{"compound": "TiCu2Ag2S4", "space_group": "I-42m", "method": "DFT (PBEsol)", "reciprocal of the direction-averaged inverse hole effective mass [m_0]": 1.037, "G_H [GPa]": 26.89, "isotropic Young's modulus in the Voigt–Reuss–Hill (VRH) scheme [GPa]": 71.89, "second-order elastic constant C11 [GPa]": 114.2, "second-order elastic constant C12 [GPa]": 46.59}
{"compound": "CdAg2SiTe4", "space_group": "I-42m", "method": "r2SCAN meta-GGA", "reciprocal of the direction-averaged inverse hole effective mass [m_0]": 0.206}